WMn2Br7 [P2]; r²SCAN+U+rVV10; largest atomic moment: 4.55 μB; magnetisation: 0.00 T; lead of parallel spins over the best other order: -137 meV per magnetic atom
GaNi2 [P6_3/mmc]; r2SCAN; net moment: 0.00 μB per atom
TcMn2RbN4 [I-42m]; PBE0; largest atomic moment: 4.09 μB; magnetisation: 0.00 T; lead of parallel spins over the best other order: -74 meV per magnetic atom
Pt5Zr2Sc2U [Cmcm], no spin; r2SCAN; density: 12.73 g/cm³; cohesive energy: 6.42 eV/atom; states at Fermi level: 0.914 per eV per atom
Fe3VO6 [Cm]; r²SCAN+U+rVV10; computed band gap: 0.82 eV
VCr3CuS6 [R3]; r2SCAN; volume: 16.2 Å³ per atom
BiSm3 [Pm-3m]; r2SCAN; density: 9.18 g/cm³; energy above competing phases: 130 meV/atom; states at Fermi level: 1.16 per eV per atom
rock-salt scandium monoxide; PBE; bulk modulus: 176 GPa
CrFe3Li4O8 [C2/m]; r²SCAN+U; net moment: 0.00 μB per atom
Np2In5Sn [P4/mmm]; r2SCAN; net moment: 0.00 μB per atom
NaNb2S4 [P3m1]; r²SCAN+rVV10; computed band gap: 0.00 eV
Be2ZnP2 [Ibam], no spin; r²SCAN+rVV10; density: 3.15 g/cm³; cohesive energy: 3.56 eV/atom
CaF2·4H2O [P1]; r²SCAN+D3; density: 1.84 g/cm³
TaMnCo4Al2 [R-3m]; r2SCAN; energy of formation: -0.44 eV per atom
Co9Ni [R-3m]; r2SCAN; density: 9.08 g/cm³; energy above competing phases: 14 meV/atom; cohesive energy: 4.71 eV/atom; states at Fermi level: 0.70 per eV per atom
Ba3N2(CN2)2 [C2/m]; r²SCANh; energy of formation: -0.85 eV per atom